First-principles data

When ThK2Sb2 (P-3m1) is calculated with GGA-PBEsol, the Voigt–Reuss–Hill shear modulus is 12.24 GPa, the E_VRH is 30.17 GPa, the C11 is 47.59 GPa, the C12 is 16.35 GPa and the C13 is 12.57 GPa. We ran GGA-PBEsol on MgLiSc4 (P-1) and found that its Voigt–Reuss–Hill shear modulus is 25.61 GPa, its E_VRH is 64.94 GPa, its ν_H is 0.268, its aggregate compressional wave velocity V_P is 5.572 km s⁻¹, its transverse elastic wave velocity in the polycrystal is 3.138 km s⁻¹ and its Debye temperature (elastic) is 368.4 K. We ran PET-MAD-S 1.6 (machine-learned potential) on CuRuTi (I4mm) and found that its Voigt–Reuss–Hill shear modulus is 68.52 GPa, its E_VRH is 180.0 GPa, its C11 is 237.4 GPa, its C12 is 145.1 GPa, its C13 is 117.8 GPa and its C33 is 217.8 GPa. We ran GGA-PBEsol on IrSrKH6 (F-43m) and found that its Voigt–Reuss–Hill shear modulus is 20.35 GPa, its E_VRH is 51.64 GPa, its C11 is 66.24 GPa, its C12 is 22.73 GPa and its C44 is 19.47 GPa. When Ca2Rh2Mg (Immm) is calculated with PET-OMAD-S (machine-learned potential), the Voigt–Reuss–Hill shear modulus is 27.47 GPa, the E_VRH is 72.56 GPa, the ν_H is 0.321, the aggregate compressional wave velocity V_P is 4.584 km s⁻¹, the transverse elastic wave velocity in the polycrystal is 2.355 km s⁻¹ and the Debye temperature (elastic) is 285.5 K. When ZnMgCdSSe2 (Cc) is calculated with PET-MAD-S 1.6+D3(BJ) (machine-learned potential), the Voigt–Reuss–Hill shear modulus is 20.82 GPa, the E_VRH is 55.81 GPa, the largest normal-mode wavenumber at the simulation cell's Brillouin-zone center is 349.8 cm-1, the E_mix (ref. CdZn2SSe2 and CdMg2SSe2, both Imm2) is 5.084 meV per atom, the ν_H is 0.340 and the aggregate compressional wave velocity V_P is 4.381 km s⁻¹. We ran GGA-PBEsol on Pb2HgSn3S6 (C2/m) and found that its Voigt–Reuss–Hill shear modulus is 22.16 GPa, its E_VRH is 57.40 GPa, its ν_H is 0.295, its aggregate compressional wave velocity V_P is 3.390 km s⁻¹, its transverse elastic wave velocity in the polycrystal is 1.829 km s⁻¹ and its Debye temperature (elastic) is 209.8 K. We ran MACE-MPA-0 (machine-learned potential) on SnHgAu2Te4 (I-42m) and found that its Voigt–Reuss–Hill shear modulus is 9.04 GPa, its E_VRH is 25.17 GPa, its C11 is 45.72 GPa, its C12 is 36.86 GPa, its C13 is 34.82 GPa and its C33 is 45.42 GPa.